Computed values

NbMo5 [Cmmm, No. 65]
functional: r2SCAN
energy below which phonons contribute half of the electrical resistivity at 77 K: 23 meV

Ba2IrCu [R3m]
functional: PBEsol + spin-orbit coupling
energy below which phonons contribute half of the electrical resistivity at 77 K: 7.8 meV

LaAuSb2 [P4/nmm]
functional: r2SCAN
energy below which phonons contribute half of the electrical resistivity at 77 K: 8.7 meV

dihafnium silicide (Hf2Si) [I4/mcm, No. 140]
functional: PBEsol + spin-orbit coupling
energy below which phonons contribute half of the electrical resistivity at 77 K: 14 meV

LaRu3B2 [P6/mmm, No. 191]
functional: r2SCAN
energy below which phonons contribute half of the electrical resistivity at 77 K: 10 meV

Ca2Pd2Ge [Fdd2, No. 43]
functional: r2SCAN
energy below which phonons contribute half of the electrical resistivity at 77 K: 10 meV

NiAs-type titanium arsenide [P63/mmc, No. 194]
functional: r2SCAN
energy below which phonons contribute half of the electrical resistivity at 77 K: 16 meV

ThRh [Cmcm, No. 63]
functional: PBEsol + spin-orbit coupling
energy below which phonons contribute half of the electrical resistivity at 77 K: 8.8 meV

YPtP [P-6m2, No. 187]
functional: PBEsol + spin-orbit coupling
energy below which phonons contribute half of the electrical resistivity at 77 K: 13 meV

CaGaSn [P63/mmc, No. 194]
functional: PBEsol + spin-orbit coupling
energy below which phonons contribute half of the electrical resistivity at 77 K: 9.6 meV

Mg4AuIn2 [I4/mmm]
functional: r2SCAN
energy below which phonons contribute half of the electrical resistivity at 77 K: 9.7 meV

Ta3Si [P42/n]
functional: PBEsol
energy below which phonons contribute half of the electrical resistivity at 77 K: 13 meV

BaIrAl2 [Cmcm, No. 63]
functional: r2SCAN
energy below which phonons contribute half of the electrical resistivity at 77 K: 9.9 meV

Zr2CSb [P63/mmc]
functional: r2SCAN
energy below which phonons contribute half of the electrical resistivity at 77 K: 14 meV

Ti2AlC [R-3m, No. 166]
functional: r2SCAN
energy below which phonons contribute half of the electrical resistivity at 77 K: 21 meV

niobium diboride (NbB2) [I41/amd, No. 141]
functional: r2SCAN
energy below which phonons contribute half of the electrical resistivity at 77 K: 24 meV